According to r²SCAN, Na3Ca2PdO6 (space group C2/m, #12) has a mean combined spin moment of each Pd atom and the polarization it induces of 1 Bohr magnetons.

According to r²SCAN, Pd2SbTe3 (space group P-3m1, #164) has a d_NN(Pd–Te) of 2.68 Å and a d_NN(Pd–Sb) of 2.76 Å.

According to r²SCAN, Sr3U4N9 (space group R3) has a μ_0M of 0.044 T.

According to r²SCAN+U, CsCe2Br6 (space group P-31m, #162) has an ab-plane effective electron mass of 5.9 m₀.